r2SCAN on r2SCAN+rVV10 geometries predicts that a Cl atom (bonded to 3 Co of the surface; one of 2 alike) of reacted BCl3 (split into BCl (on Co) and 2 × Cl (on Co)) on bare (0001)-oriented cobalt surface (adsorption density 1.19 nm⁻²) (remark: other products may be lower) has a net Bader charge of the chlorine atom in the ground state of -0.54 e, an atoms-in-molecules (AIM) charge on Cl with the core vacancy present and its charge counted of -0.04 e, a gain in QTAIM electron population of the adsorbate due to the core hole (exaggerates the charge transfer) of 0.57 and a max–min spread in initial-state Cl 2p3/2 chemical shifts among like atoms of 0.05 eV.

ωB97M-V//ωB97X-D3(BJ) gives gaseous Ru(CO)3(OH2) (name: aquatricarbonylruthenium) a Ru 4d character of the orbital vacated on vertical ionization of 76 %, a Ru 5s character of the orbital vacated on vertical ionization of 9 %, a C 2p character of the orbital vacated on vertical ionization of 6 %, an O 2p character of the orbital vacated on vertical ionization of 6 % and a r_rms of the orbital vacated on vertical ionisation of 1.4 angstrom.

PBE0-D3(BJ)//ωB97X-D3(BJ) gives the gas-phase dissociative electron attachment e⁻ + Ni(EtCp)(OH) → Ni(OH)⁻ + EtCp (remark: not checked against measurements; a ground state's spin is unsure) a 0 K thermochemical threshold energy of 2.35 eV.

RPBE//rev-vdW-DF2 gives the elementary step HCl* → Cl* + H* on N/Mo(110) (N precoverage 8.0 nm⁻²) (periodic surface cell of 1.12 square nanometres) an Ea,rev (from separately adsorbed products) of 1.47 eV.

RPBE on r2SCAN geometries gives a neutral Mo vacancy in MoP [P-6m2] (remark: not checked against measurements) a formation energy with μ_Mo = E_bulk(Mo) of 2.08 eV.

r²SCAN gives an O atom (bonded to 3 Ga; 3.44 Å from the defect) at interstitial H (charge -1; as a hydroxyl; nearest metals Ga at 2.6 Å, Ga at 2.6 Å, Ga at 2.7 Å, Ga at 2.8 Å and Ga at 2.8 Å) in amorphous ternary oxide containing indium and gallium in a mole ratio of 1 to 5 (remark: not checked against measurements; a learned potential made the glass; metals trap two of the electrons, and in HSE06 such forms are almost never as stable as charge +1; includes a lasting rearrangement of the glass; without the cell's charged background, about 0.2 eV higher per unit of positive charge; with the core hole its sign may differ) an initial-state ΔBE(O 1s) vs. the O mean in the defect-free film of 0.29 eV and an initial-state O 1s core-level binding energy shift relative to the same atom in the defect-free structure of -0.36 eV.

B2GP-PLYP-D3(BJ)//ωB97X-D3(BJ) gives dissociative electron capture by gaseous WHF3 to give WHF2⁻ and atomic fluorine (remark: not checked against measurements; a ground state's spin is unsure) a 0 K thermochemical threshold energy of 4.42 eV.

ωB97M-V//ωB97X-D3(BJ) gives the gas-phase reaction NH3 + SiH(NH2)3 → H2 + Si(NH2)4 (second reactant: a molecular model of a hydride on nitride; surface modeled: silicon nitride) (remark: not checked against measurements) a ΔrH(298 K) of -64.3 kJ mol⁻¹, a free enthalpy of reaction ΔrG at 100 °C and 1 bar of -45.9 kJ mol⁻¹, a free enthalpy of reaction ΔrG at 200 °C and 1 bar of -41.6 kJ mol⁻¹, a free enthalpy of reaction ΔrG at 300 °C and 1 bar of -37.7 kJ mol⁻¹ and a free enthalpy of reaction ΔrG at 400 °C and 1 bar of -34.1 kJ mol⁻¹.

ωB97M-V//PBE0-D3(BJ) predicts that the gas-phase reaction MoCp(allyl)(CO)2 + NH3 → Mo(allyl)(NH2)(CO)2 + CpH (remark: not checked against measurements) has a ΔH_rxn at 298 K of 206.7 kJ mol⁻¹, a ΔG (298 K, 1 bar) of 194 kJ mol⁻¹, a ΔG (500 K, 1 bar) of 185 kJ mol⁻¹ and a ΔG (700 K, 1 bar) of 175 kJ mol⁻¹.

scalar-relativistic r2SCAN predicts that an isolated Li⁰–Au⁰ atom pair (ΔE = E_pair − ΣE_atom, lowest electronic state identified) (remark: not checked against measurements) has an interatomic potential at 0.4 Å of 745.5 eV, an interatomic potential at 0.45 Å of 534.6 eV, an interatomic potential at 0.5 Å of 391.3 eV, an interatomic potential at 0.6 Å of 221.5 eV, an interatomic potential at 0.7 Å of 132.3 eV and an interatomic potential at 0.8 Å of 81.40 eV.

PW6B95-D3(BJ)//ωB97X-D3(BJ) predicts that gaseous ReCl4 (remark: strong spin-orbit coupling is left out) has an energy of the doublet relative to the quartet of 12.8 kJ/mol.

LDA predicts that (La, Li) co-doped rutile TiO2 (1 Ti-site La and 1 interstitial Li in 8 f.u.) (stress-free P1 cell, most stable atomic arrangement found, axes from the ideal rutile unit cell (a ≤ b)) (remark: not checked against measurements; the rutile cell is partly reconstructed) has a unit-cell edge length a of 4.849 angstrom, a b-axis length of 4.940 angstrom, a c of 2.988 angstrom, a formula unit volume Vfu of 35.38 Å3 and a largest absolute difference between a cell angle and 90° of 8.6 deg.

r2SCAN+rVV10 predicts that TiCl4 adsorbed on the clean Ni(100) surface (1.04 intact molecules per nm²) has an E_def,surf of 0.52 eV, a deformation energy of the adsorbate of 3.74 eV, an interaction energy between the distorted adsorbate and distorted surface of -7.84 eV, a non-local van der Waals contribution to the adsorption energy of -0.78 eV, an adsorption ΔZPE of 0.00 eV and a highest harmonic wavenumber of the adsorbate of 356 cm^-1.

r²SCAN gives an O atom (bonded to 4 Zn; 2.96 Å from the defect) at interstitial H (charge -1; as H on metal; nearest metals Zn at 1.7 Å, Zn at 1.8 Å, Zn at 2.5 Å, Zn at 2.6 Å and Zn at 3.0 Å) in amorphous ternary oxide containing indium and zinc in a mole ratio of 1 to 3 (remark: not checked against measurements; a learned potential made the glass; usually not the lowest form at this charge; includes a lasting rearrangement of the glass; without the cell's charged background, about 0.2 eV higher per unit of positive charge; with the core hole its sign may differ) an initial-state ΔBE(O 1s) vs. the O mean in the defect-free film of -0.12 eV and an initial-state O 1s core-level binding energy shift relative to the same atom in the defect-free structure of 0.07 eV.

scalar-relativistic Hartree-Fock predicts that an isolated He⁰–Fe⁰ atom pair (different orbitals for different spins, lowest state found) (remark: unlike r2SCAN's) has a net number of unpaired electrons at 0.7 Å of 2, a net number of unpaired electrons at 1.1 Å of 4 and a net number of unpaired electrons at 1.2 Å of 4.

PBEsol (partly with r2SCAN force constants) + T-matrix and Boltzmann transport gives a Zn dopant on an Al site in aluminum antimonide [F-43m] (N_defect = 1e20 cm^-3, charge state -1, free-carrier scattering omitted) (remark: the same calculation in r2SCAN missed its lab check on dopants that give free carriers; the defect's scattering is probably a little low) an average defect scattering rate of 0.5 THz phonons from the force-constant difference alone of 0.0036 ns⁻¹, an average defect scattering rate of 1 THz phonons from the force-constant difference alone of 0.089 ns⁻¹, an average defect scattering rate of 1.5 THz phonons from the force-constant difference alone of 2.8 ns⁻¹, an average defect scattering rate of 2 THz phonons from the force-constant difference alone of 9.1 ns⁻¹ and an average defect scattering rate of 3 THz phonons from the force-constant difference alone of 3.8 ns⁻¹.

r²SCAN predicts that a Mo dopant on a B site in c-boron nitride (remark: the spin is unsure) has a μ_Mo in the PAW sphere at defect charge state q = 0 of 0.85 μ_B.

r²SCAN predicts that an O atom (bonded to 2 In and 2 Ga; 2.98 Å from the defect) at an O vacancy (charge 0; the missing O was bonded to 1 In, 1 Ga and 2 Zn; nearest metals Zn at 1.4 Å, Zn at 1.7 Å, In at 2.3 Å, Ga at 2.7 Å and Ga at 3.1 Å) in a-InGaZnO4 (cooling rate 3 K/ps) (remark: not checked against measurements; a learned potential made the glass; includes a lasting rearrangement of the glass; with the core hole its sign may differ) has an initial-state ΔBE(O 1s) vs. the O mean in the defect-free film of 0.56 eV and an initial-state O 1s core-level binding energy shift relative to the same atom in the defect-free structure of 0.25 eV.

r²SCAN gives interstitial H near the interface of amorphous HfO2 on amorphous Al2O3 (0.8 Å into the amorphous Al2O3 from interface 2, bonded to 1 O at charge +1, bonded to 2 Hf at charge -1, Fermi level at the VBM of amorphous HfO2, against H2 molecules) (remark: one site in one model; its depth differs with its charge; not checked against measurements) a formation energy, charge state +1 of -2.06 eV.

ωB97M-V//ωB97X-D3(BJ) predicts that the dissociation of gaseous RuO(OH)⁻ into RuO and OH⁻ (remark: not checked against measurements; a ground state's spin is unsure) has a reaction energy for dissociation at 0 K of 3.71 eV.

r2SCAN+rVV10 gives Y,Si-codoped t-HfO2 (P42/nmc) with 6.25% Y and 3.12% Si on the cation sublattice and 1.56% of O sites vacant for charge compensation (fully relaxed, single Hf29Y2SiO63 SQS) a V per cation of 32.99 Å3.

scalar-relativistic r2SCAN predicts that an isolated Sc⁰–Ag⁰ atom pair (head-on approach along the lowest potential curve found, at the stated c.m. energy) (remark: not checked against measurements) has an internuclear separation at closest approach for E = 1000 eV of 0.596 angstrom and an internuclear separation at closest approach for E = 3000 eV of 0.4079 angstrom.

binary-encounter-Bethe (BEB) theory on Hartree-Fock orbitals with an ωB97M-V threshold predicts that gaseous AlO(OH) (name: hydroxooxoaluminium) (remark: not checked against measurements) has a total electron-impact ionization cross section Q_ion(70 eV) of 6.39 Å², a total electron-impact ionization cross section Q_ion(100 eV) of 6.34 Å², a total electron-impact ionization cross section Q_ion(200 eV) of 5.21 Å², a total electron-impact ionization cross section Q_ion(500 eV) of 3.15 Å² and a total electron-impact ionization cross section Q_ion(1000 eV) of 1.93 Å².

r2SCAN+rVV10 gives one Kr atom in OSG (SiCOH) with one methyl group per three Si atoms (modeled as Si30C10O55H30) (at the bottleneck of one simulation cell, centered 1.52 Å from the nearest atom of the unperturbed glass, shortest guest–host contact Kr···H 2.78 Å) (remark: not checked against measurements; the glass is a bond-switching model) an energy barrier for permeation from the gas phase to the highest saddle point on the most favourable path through the glass of 0.10 eV, a diffusion barrier (highest point on the lowest-barrier path through the glass, relative to the lowest-energy site) of 0.36 eV and a zero-point vibrational energy correction to the permeation barrier height of 0.01 eV.

PBE0-D3(BJ)//ωB97X-D3(BJ) gives the gas-phase dissociative ionization e⁻ + Si(NMe2)3(NEtMe) → Si(NMe2)2(NEtMe)⁺ + NMe2 + 2 e⁻ (remark: not checked against measurements) a 0 K thermochemical threshold energy of 8.94 eV.

rev-vdW-DF2//r2SCAN+rVV10 gives the reaction HfCp2Cl2 → Hf(C5H5)2Cl* + Cl* (HfCp2Cl2 = dichlorobis(cyclopentadienyl)hafnium) on amorphous TiO2 surface with an OH density of 4.1 nm⁻² (1.46 nm² periodic slab model) (remark: r2SCAN+rVV10 missed its lab check on barriers; one patch of a glass that a learned potential made) a transition-state energy relative to the adsorbed state of 0.13 eV and an apparent barrier (transition state vs. separated reactants) of -1.05 eV.

r2SCAN+rVV10 gives a surface Ti atom (bonded to 7 Si, and to N and Ta of the adsorbate; 0.1 Å above the adsorbate-free surface's top heavy atom) beside reacted Ta(NtBu)(NEt2)3 (split into C12H29N3Ta (on Si and Ti) and C4H10N (on Si and Ti)) on bare C54-phase TiSi2(001) (adsorption density 0.64 nm⁻²) (remark: the thin slab distorts; the surface is metastable, as it has a lower form; other products may be lower) a shortest Ti–Si bond length of 2.57 angstrom, a maximum Ti–Si bond length of 2.81 angstrom, a Ti–N bond length to the adsorbate of 2.35 angstrom and a Ti–Ta bond length to the adsorbate of 3.32 angstrom.

LDA gives Gd-substituted wurtzite AlN (8.33% cation-site substitution) ((0001) film, equibiaxial strain -3%, one SQS realization, cell contents Al44Gd4N48) (remark: not checked against measurements) a static dielectric tensor component ε11 = ε22 at constant strain (3 ∥ c) of 8.63 and a κ33 (static, fixed strain) of 10.10.

RPBE gives S on Si's site in B20 CoSi [P213] (remark: not checked against measurements) a lowest eigenvalue of the elastic dipole tensor (positive for lattice expansion) of -0.5 eV, a middle principal value of the elastic dipole tensor Pij (positive = expands the crystal) of 2.2 eV and a largest principal value of the elastic dipole tensor (positive for lattice expansion) of 2.2 eV.

DD-RSH-CAM predicts that interstitial Cl in In3AlAs4 [P-43m] (an ordered alloy) has a closest chlorine–aluminum distance, charge state +1 of 2.25 angstrom.

r2SCAN+rVV10 gives Hf0.5Zr0.5O2 in the tetragonal P42/nmc structure with Ca replacing 6.25% of the cations, charge-balanced by vacancies on 3.12% of the O sites (coherent with the (001) plane of the polar phase at 0% biaxial strain, in its own most stable orientation, one SQS supercell (Hf15Zr15Ca2O62)) (remark: the tetragonal cell is distorted, and is tetragonal only on average) a CN_eff(Ca) of 6.6, a d_mean(Ca), bond length of 2.364 angstrom, a CN_eff(Hf) of 6.5, a d_mean(Hf), bond length of 2.124 angstrom, a CN_eff(Zr) of 6.7 and a d_mean(Zr), bond length of 2.155 angstrom.

r2SCAN+rVV10 gives Gd-substituted wurtzite Al0.67Sc0.33N (2.08% cation-site substitution) (fully relaxed, single Al31Sc16GdN48 SQS) a static dielectric tensor component ε11 = ε22 at constant strain (3 ∥ c) of 9.62 and a κ33 (static, fixed strain) of 13.14.